Computed values

When the (10-10) surface of CoPt5 in P-62m (8.2 Å film) is calculated with PBEsol+DMFT, the largest lasting moment of a d shell in the paramagnet is 1.713 μB and the largest instantaneous moment of a d shell is 1.961 μB.
When a neutral Cd vacancy (site 2 of 3) in Cd3HgZn2Se6 in Cm (36-atom cell) is calculated with r2SCAN meta-GGA (remark: doubtful: the moment doesn't fit the electron count, so bands are partly filled on this k-mesh), the net spin moment of the cell is 0.981 μB and the largest spin moment on one atom is 0.155 μB.
When a neutral Se vacancy (site 2 of 3) in CdHgSSe in P3m1 (36-atom cell, from the pure elements) is calculated with HSE06 hybrid DFT (remark: doubtful: it includes the strain energy of another functional's geometry), the formation energy is 1.99 eV.
When Cd₂AgCe(1 1 0) surface in Fm3̄m (film thickness 5.0 Å) is calculated with HISS, the work function is 3.41 eV.